- Al(CH3CH(CH2)CH3)3 adsorbed on Al-terminated θ-CuAl2(001): detailed balance with unit sticking on optB88-vdW//rev-vdW-DF2 (remark: the same calculation in rev-vdW-DF2 missed its lab check on binding energies; some starts fell apart, so it may be short-lived) log10 of the desorption rate constant in s⁻¹ (200 °C) 3.7, log10 of the desorption rate constant in s⁻¹ (300 °C) 6.3, log10 of the desorption rate constant in s⁻¹ (400 °C) 8.0
- CH3NHCCH on the Al/Co-terminated (110) surface of CoAl: detailed balance with unit sticking on optB88-vdW//rev-vdW-DF2 (remark: the same calculation in rev-vdW-DF2 missed its lab check on binding energies) log10 of the desorption rate constant in s⁻¹ (200 °C) -15.1, log10 of the desorption rate constant in s⁻¹ (300 °C) -9.3, log10 of the desorption rate constant in s⁻¹ (400 °C) -5.3